Formula & Space group & Method & Formation energy [eV/atom] \\
\hline
AgCuO2 & C2/m & r2SCAN+rVV10 & -0.52 \\